DFT results

Q: What does SevenNet-0 (machine-learned potential) give for orthorhombic TaNbRu4Co2 in Pmm2 (remark: without LO-TO splitting)?
A: The top zone-centre optical mode is 198 1/cm.